| formula | symmetry | system | method | remark | result |
|---|---|---|---|---|---|
| calcium aluminum oxide (Ca3Al2O6) | I4/mmm | La_{Ca}, 4e site at (0, 0, 0.18), most favorable growth conditions for the defect | r2SCAN with HSE06 band edges | - | defect formation energy ΔH_D,q (q = 0, E_F = E_V) 0.95 eV |
| ZnInGaO4 | R3m | Ta on Ga's site, in the growth that favours it most | r2SCAN with HSE06 band edges | further charges may be stable | defect formation energy ΔH_D,q (q = +1, E_F = E_V) -1.27 eV |
| Ba2O7Si2Zn | C2/c | Pr_{Ba}, defect formation energy minimized over growth conditions | r2SCAN with HSE06 band edges | further charges may be stable | defect formation energy ΔH_D,q (q = +1, E_F = E_V) -2.88 eV |
| wolframite-type GaTaO4 | P2/c | Cl on O's site, site 4g at 0.23 0.11 0.92, in the growth that favours it most | r2SCAN with HSE06 band edges | - | defect formation energy ΔH_D,q (q = +1, E_F = E_V) -1.14 eV |
| barium indium oxide (BaIn2O4) | P2_1/m | In_{i}, defect formation energy minimized over growth conditions | r2SCAN with HSE06 band edges | further charges may be stable | defect formation energy ΔH_D,q (q = +2, E_F = E_V) -2.64 eV; defect formation energy ΔH_D,q (q = +1, E_F = E_V) -0.67 eV |
| antiperovskite Ca3OSn | - | Cl_{O}, defect formation energy minimized over growth conditions | r2SCAN with HSE06 band edges | further charges may be stable | defect formation energy ΔH_D,q (q = +1, E_F = E_V) 0.88 eV; defect formation energy ΔH_D,q (q = 0, E_F = E_V) 1.25 eV |
| double perovskite MgMoO6Sr2 | I4/m | Sr_{Mg}, defect formation energy minimized over growth conditions | r2SCAN with HSE06 band edges | - | defect formation energy ΔH_D,q (q = +1, E_F = E_V) 1.13 eV; defect formation energy ΔH_D,q (q = 0, E_F = E_V) 2.12 eV |
| barium niobium oxide (BaNb2O6) | Pbam | Ti_{Nb}, defect formation energy minimized over growth conditions | r2SCAN with HSE06 band edges | - | defect formation energy ΔH_D,q (q = 0, E_F = E_V) 1.68 eV; defect formation energy ΔH_D,q (q = -1, E_F = E_V) 2.48 eV |
| bismuth indium oxide (Bi3InO6) | R-3 | Fe_{In}, 3a position (0, 0, 0), optimal growth conditions for forming this defect | r2SCAN with HSE06 band edges | further charges may be stable | defect formation energy ΔH_D,q (q = +3, E_F = E_V) -1.04 eV; defect formation energy ΔH_D,q (q = +1, E_F = E_V) -1.10 eV; defect formation energy ΔH_D,q (q = 0, E_F = E_V) -0.03 eV |
| Ba4O3 | P-43m | interstitial H, in the growth that favours it most | r2SCAN+rVV10 with HSE06 band edges | - | defect formation energy ΔH_D,q (q = +1, E_F = E_V) 0.20 eV |
| barium zirconium oxide (BaZrO3) | I4/mcm | Cl_{O}, 4a position (0, 0, 0.25), optimal growth conditions for forming this defect | r2SCAN with HSE06 band edges | further charges may be stable | defect formation energy ΔH_D,q (q = +1, E_F = E_V) -1.57 eV |
| lead tin telluride (PbSnTe2) | R3m | Gd_{Sn}, defect formation energy minimized over growth conditions | r2SCAN+rVV10 with HSE06 band edges | further charges may be stable | defect formation energy ΔH_D,q (q = +1, E_F = E_V) -0.02 eV |
| lutetium bismuth oxide (LuBiO3) | C2/c | Pb_{Bi}, defect formation energy minimized over growth conditions | r2SCAN with HSE06 band edges | - | defect formation energy ΔH_D,q (q = +1, E_F = E_V) 0.01 eV |
| CdIn4P4Se | R3m | Gd_{Cd}, defect formation energy minimized over growth conditions | r2SCAN+rVV10 with HSE06 band edges | - | defect formation energy ΔH_D,q (q = +1, E_F = E_V) 0.54 eV; defect formation energy ΔH_D,q (q = 0, E_F = E_V) 1.78 eV |
| ZrOS | P213 | interstitial Zr, in the growth that favours it most | r2SCAN with HSE06 band edges | - | defect formation energy ΔH_D,q (q = -4, E_F = E_V) 21.84 eV |
| Ca2GeO4 | Pnma | Ca_{i}, defect formation energy minimized over growth conditions | r2SCAN with HSE06 band edges | further charges may be stable | defect formation energy ΔH_D,q (q = +1, E_F = E_V) 0.05 eV |
| niobium molybdenum oxide (Nb2MoO8) | P1 | Nb_{Mo}, defect formation energy minimized over growth conditions | r2SCAN with HSE06 band edges | - | defect formation energy ΔH_D,q (q = -1, E_F = E_V) 2.65 eV |
| alpha-Al2O3 | - | Rh_{Al}, defect formation energy minimized over growth conditions | r2SCAN with HSE06 band edges | further charges may be stable | defect formation energy ΔH_D,q (q = +4, E_F = E_V) -1.38 eV; defect formation energy ΔH_D,q (q = +1, E_F = E_V) -1.25 eV; defect formation energy ΔH_D,q (q = 0, E_F = E_V) 0.71 eV |
| BaHf(PO4)2 | C2/m | Al on Hf's site, in the growth that favours it most | r2SCAN with HSE06 band edges | further charges may be stable | defect formation energy ΔH_D,q (q = 0, E_F = E_V) 1.19 eV; defect formation energy ΔH_D,q (q = -1, E_F = E_V) 3.04 eV |
| cubic double perovskite Ba2MgO6W | - | Nb_{W}, defect formation energy minimized over growth conditions | r2SCAN with HSE06 band edges | - | defect formation energy ΔH_D,q (q = 0, E_F = E_V) 0.98 eV; defect formation energy ΔH_D,q (q = -1, E_F = E_V) 2.00 eV |
| KZn2(BO3)Cl2 | R32 | S on Cl's site, in the growth that favours it most | r2SCAN with HSE06 band edges | - | defect formation energy ΔH_D,q (q = +3, E_F = E_V) 0.25 eV; defect formation energy ΔH_D,q (q = +2, E_F = E_V) 0.20 eV; defect formation energy ΔH_D,q (q = +1, E_F = E_V) 0.67 eV |
| HHgNO4 | P2_1/c | V_{H}, at the chemical potentials of the host's decomposition phases | r2SCAN+rVV10 with HSE06 band edges | - | defect formation energy ΔH_D,q (q = +1, E_F = E_V) 0.25 eV; defect formation energy ΔH_D,q (q = 0, E_F = E_V) 1.43 eV; defect formation energy ΔH_D,q (q = -1, E_F = E_V) 2.91 eV |
| monoclinic RbTaO3 | C2/m | W on Ta's site, site 4i at 0.26 0 0.7, in the growth that favours it most | r2SCAN with HSE06 band edges | - | defect formation energy ΔH_D,q (q = +1, E_F = E_V) -3.02 eV; defect formation energy ΔH_D,q (q = 0, E_F = E_V) 0.90 eV; defect formation energy ΔH_D,q (q = -1, E_F = E_V) 5.67 eV |
| At4GeO12 | P-1 | Ge_{At}, Wyckoff position 2i (0.01, 0.72, 0.33), chemical potentials set by the decomposition products | r2SCAN with HSE06 band edges | - | defect formation energy ΔH_D,q (q = +1, E_F = E_V) 1.82 eV |
| I4O12Sn | P-1 | O_{i}, at the chemical potentials of the host's decomposition phases | r2SCAN+rVV10 with HSE06 band edges | - | defect formation energy ΔH_D,q (q = +3, E_F = E_V) -1.61 eV; defect formation energy ΔH_D,q (q = +1, E_F = E_V) -0.11 eV |
| bismuth gallium oxide (Bi3Ga5O12) | Ia-3d | Cl_{O}, defect formation energy minimized over growth conditions | r2SCAN with HSE06 band edges | - | defect formation energy ΔH_D,q (q = +1, E_F = E_V) 0.59 eV |
| Ba3MgNb2O9 | P-3m1 | La on Ba's site, site 1a at 0 0 0, in the growth that favours it most | r2SCAN with HSE06 band edges | further charges may be stable | defect formation energy ΔH_D,q (q = +1, E_F = E_V) -3.53 eV |
| Ba4Nb2O9 | P63/m | Cl on O's site, site 12i at 0.11 0.36 0.61, in the growth that favours it most | r2SCAN with HSE06 band edges | - | defect formation energy ΔH_D,q (q = +1, E_F = E_V) -2.07 eV; defect formation energy ΔH_D,q (q = 0, E_F = E_V) 1.84 eV; defect formation energy ΔH_D,q (q = -1, E_F = E_V) 6.12 eV |
| barium tin oxide (Ba2Sn3O8) | C2/m | Nd_{Ba}, defect formation energy minimized over growth conditions | r2SCAN with HSE06 band edges | further charges may be stable | defect formation energy ΔH_D,q (q = +1, E_F = E_V) -2.36 eV |
| magnesium tin nitride (MgSnN2) | I-42d | O_{N}, at the chemical potentials of the host's decomposition phases | r2SCAN with HSE06 band edges | - | defect formation energy ΔH_D,q (q = +1, E_F = E_V) -0.40 eV |
| open-framework Si (Si24) | - | As_{Si}, 8f position, fractional coordinates 0, 0.24, 0.05, synthesis conditions most favouring the defect | r2SCAN with HSE06 band edges | further charges may be stable | defect formation energy ΔH_D,q (q = +1, E_F = E_V) 0.07 eV; defect formation energy ΔH_D,q (q = 0, E_F = E_V) 1.07 eV |
| double perovskite Ba2InNbO6 | - | Nb_{In}, defect formation energy minimized over growth conditions | r2SCAN with HSE06 band edges | further charges may be stable | defect formation energy ΔH_D,q (q = +2, E_F = E_V) -6.80 eV; defect formation energy ΔH_D,q (q = +1, E_F = E_V) -2.69 eV; defect formation energy ΔH_D,q (q = 0, E_F = E_V) 1.46 eV; defect formation energy ΔH_D,q (q = -1, E_F = E_V) 5.63 eV |